Computed values

oxygen interstitial solute in the (112)[1-10] symmetric tilt grain boundary of the θ-CuAl₂ phase (solute coverage of one atom per 0.83 nm²) was studied in RPBE (remark: not checked against measurements), where its segregation energy from an interstitial site in bulk CuAl2 (negative if bound) (most stable site) equals -0.23 eV.